Computed values

## wz-AlN with a cation-site La concentration of 33.3%, (0001) film, biaxial strain ε = +2%, one Al₃₂La₁₆N₄₈ quasirandom cell, no domain walls
r2SCAN+rVV10 results
remark: not checked against measurements
e33: 1.33 C/m²
e31: -0.71 C/m²
e15: -0.66 C/m²
effective piezoelectric stress coefficient e31,f of a clamped film: -1.28 C/m²

## α-cristobalite SiO2(101) with 4.9 single silanols per nm², band of the rock of CH3 bonded to Si (the highest in wavenumber of 4 such; one mode per cell) at the reacting site after the step O-H* + SiMe3Cl → O-SiMe2Cl* + CH4, 1.6 nm² cell
r2SCAN+rVV10 results
remark: not checked against measurements; the product may have lower forms
infrared band strength per cell for out-of-plane polarisation: 1.3 km/mol

## isolated neutral Cu–Hg diatomic system, energetically most favorable electronic state identified
scalar-relativistic r2SCAN results
ε_HOMO(R = 2.4 Å): -4.62 eV

## amorphous sp²-bonded BN, one He atom
transition-state theory on r2SCAN on r2SCAN+rVV10 geometries results
remark: not checked against measurements; the glass is a bond-switching model; uncertain by an order of magnitude or more; a real film may be far more permeable
lg P at 25 °C (permeability P in mol/(m·s·Pa), dilute permeant, median over 5 cells): -32.8
lg P at 200 °C (permeability P in mol/(m·s·Pa), dilute permeant, median over 5 cells): -25.6
lg P at 400 °C (permeability P in mol/(m·s·Pa), dilute permeant, median over 5 cells): -22.0